Computed values

cubic zirconium monophosphide | DFT-PBEsol | density of states within about 0.2 eV of the Fermi energy: 0.438 states/eV per atom | Fermi-surface average of vF: 8.201 10⁵ m/s | GH: 79.93 GPa | E_Hill: 203.1 GPa | stiffness matrix element C11: 365.6 GPa | stiffness matrix element C12: 38.50 GPa
α-elemental tin (#227), (001) biaxial strain, ε = -1.5% | PBE+SOC | density of states within about 0.2 eV of the Fermi energy: 0.066 states/eV per atom